Simulation summary

rev-vdW-DF2 predicts that H atom transfer from adsorbed SiH$_{2}$ to the Si-terminated C54-TiSi$_{2}$(111) surface, leaving SiH* (remark: this method missed its lab check; the surface itself rearranges) has an activation barrier from the adsorbed reactant of 0.36 eV.
r²SCAN+rVV10//rev-vdW-DF2 gives the reaction CNH2* → CNH* + H* on Co/Si-terminated CoSi(100) (remark: the same calculation in rev-vdW-DF2 missed its lab check; the slab's lower magnetic state isn't used) an activation barrier from the adsorbed reactant of 0.85 eV.